DFT results

Task: estimate the r²SCAN result for an α-In2Se3-type monolayer of In2Se3 (at +2% biaxial strain, in a form with sixfold metals and the middle anion moved along a lattice vector, on the polar form's lattice) (remark: not checked against measurements).
Answer: E − E_polar 101.47 meV per 5-atom cell

Task: estimate the LDA result for a 2D Ga₂Se₃ monolayer of the α-In₂Se₃ structure type (at -2% biaxial strain, in a form that is polar, but stacked as AbBaC, on the polar form's lattice) (remark: not checked against measurements; the gap closes away from the polar form, so it's sensitive to the k-mesh).
Answer: E − E_polar 18.69 meV per 5-atom cell